[LDA] Sc2GeSb2S7 (space group P-3m1, trigonal) (remark: doubtful): mean electron mass = 0.45 m_e
[PBE+D3(BJ)] AuIn (space group Pm-3m, cubic) (remark: doubtful): mean Fermi velocity = 9.935 10⁵ m/s
[PET-MAD-S 1.6 (machine-learned potential)] Cd6S3SeTe2 (space group P3m1, trigonal) (remark: without LO-TO splitting): top optical phonon = 289 cm-1
[PBE] β-LiAl, (001) plane strained biaxially by +1.5%: lowest optical phonon at the zone centre (negative if imaginary) = 255.7 cm⁻¹
[r²SCAN+D4] Mg2ZnO3 (space group P-3m1, trigonal), (0001) plane strained biaxially by +2.4%: energy relative to the unstrained cell = 12.74 meV/atom, mean in-plane stress, positive in tension = 8.761 GPa
[PBEsol] Cu4BN2Cl (space group P4/mmm): volume = 12 Å³/atom
[MACE-MPA-0 (machine-learned potential)] Rb2TeCl3Br3 (space group R3m), +4.5% uniaxial strain along [11-20], other dimensions held: energy relative to the unstrained cell = 0.301 meV/atom, uniaxial stress, positive in tension = 0.554 GPa
[PBE+D3] GaAl3O6 (space group R3, rhombohedral), (0001) plane strained biaxially by +2.4%: hole mass (harmonic mean over directions) = 1.006 m_e
[MS2] PbSnO2, sheet, +1% uniaxial strain in its plane, at right angles to a shortest lattice vector: hole mass (harmonic mean over directions) = 4.015 m_e
[PBE+D3] KO3Br (space group R3m), -3% biaxial strain in the (0001) plane: mean electron mass = 0.72 m_e
[PW91] InGaTe2 (space group P4/mmm, tetragonal) (remark: without LO-TO splitting): top optical phonon = 135 cm-1
[GLLB-SC] 1T-HfS2 (space group P-3m1, trigonal), +2% strain along the [1-100] axis, no transverse cell relaxation: hole mass (harmonic mean over directions) = 0.773 m_e